{"formula": "zinc tin oxide Zn2Sn3O8", "sg": "P4332", "xc": "G₀W₀@r²SCAN", "p-type Fermi surface complexity factor Nv*K* from G0W0": 5.3, "G0W0 hole effective mass along the lightest direction [m₀]": 4.23, "G₀W₀ quasiparticle hole mass in the direction of largest mass [m₀]": 4.23, "assured Fermi surface complexity factor for holes from G0W0": 5.3, "assured DOS mass md* for holes from G₀W₀ [m₀]": 12.79}
{"formula": "Ga2GeSe", "sg": "I-42d", "xc": "G₀W₀@r²SCAN", "p-type Fermi surface complexity factor Nv*K* from G0W0": 1.5, "G0W0 hole effective mass along the lightest direction [m₀]": 0.58, "G₀W₀ quasiparticle hole mass in the direction of largest mass [m₀]": 0.59, "assured Fermi surface complexity factor for holes from G0W0": 1.5, "assured DOS mass md* for holes from G₀W₀ [m₀]": 0.75}
{"formula": "tetragonal strontium hafnate", "xc": "G₀W₀@r²SCAN", "p-type Fermi surface complexity factor Nv*K* from G0W0": 5.3, "G0W0 hole effective mass along the lightest direction [m₀]": 1.42, "G₀W₀ quasiparticle hole mass in the direction of largest mass [m₀]": 2.44, "assured Fermi surface complexity factor for holes from G0W0": 2.0, "assured DOS mass md* for holes from G₀W₀ [m₀]": 2.96}
{"formula": "calcium tin oxide CaSn2O5", "sg": "Cmcm", "xc": "G₀W₀@r²SCAN", "p-type Fermi surface complexity factor Nv*K* from G0W0": 2.5, "G0W0 hole effective mass along the lightest direction [m₀]": 1.39, "G₀W₀ quasiparticle hole mass in the direction of largest mass [m₀]": 27.99, "assured Fermi surface complexity factor for holes from G0W0": 2.5, "assured DOS mass md* for holes from G₀W₀ [m₀]": 4.96}
{"formula": "Mg2N4SiSn", "sg": "I-42m", "xc": "G₀W₀@r²SCAN", "p-type Fermi surface complexity factor Nv*K* from G0W0": 4.1, "G0W0 hole effective mass along the lightest direction [m₀]": 1.04, "assured Fermi surface complexity factor for holes from G0W0": 4.1, "assured DOS mass md* for holes from G₀W₀ [m₀]": 3.98}